First-principles data

Compound; Case; Method; Remark; Mean effective coordination number CN_eff for cation plane 1 from the top surface and its counterpart from the bottom surface; Mean effective coordination number CN_eff for cation plane 2 from the top surface and its counterpart from the bottom surface; Mean effective coordination number CN_eff for cation plane 3 from the top surface and its counterpart from the bottom surface
free-standing (111)-cut slab of CaF₂-type CeO2 (Fm-3m) containing 5 cation planes; O → NH substitution, 3 per 51 Å² on each side; r2SCAN+rVV10; not checked against measurements; 7.0; 8.0; 8.0